[RPBE] Sb diffusion along the coincidence-site-lattice interface between Ru(0001) and Ti-terminated TiN(111), coincidence-site match of 16:13 surface cells, θ = 13.9°, TiN strain 0.3%, 0.3% (remark: the same calculation in r2SCAN missed its lab check; an idealized interface): migration barrier of the Sb_Ru–V_Ru complex in the [2-1-10] direction = 2.26 eV, migration barrier of the Sb_Ru–V_Ru complex in the [01-10] direction = 2.26 eV